First-principles data

crystal; case; functional; remark; isotropic ¹⁹³Ir hyperfine coupling a [MHz]
ZB GaAs; interstitial Ir atom (Ir_i), charge +2, spin 1/2, about Cs symmetry, nucleus: Ir with 4 As at 2.42 to 2.46 Å and 1 Ga at 2.43 Å, part of the defect and with the most spin; DD-PBE0 on HSE06 geometries; "transition-metal guests' couplings missed their lab check; much of the isotropic part may be the PAW potential's error; the PAW potential made test molecules' isotropic parts too large; the orbital term is left out, and may be large; the isotropic part lacks core polarization"; -23.3